DFT results

With RPBE, we obtain for Zr3HfO8 in P-42m (-3% biaxial strain parallel to (110)) (remark: doubtful) a hole effective mass (harmonic mean over directions) of 1.378 m_e.
Calculations on MgCd2HgSe4 in Pmm2 (+3% uniaxial strain along [010]) with GLLB-SC yield a hole effective mass (harmonic mean over directions) of 0.313 m_e.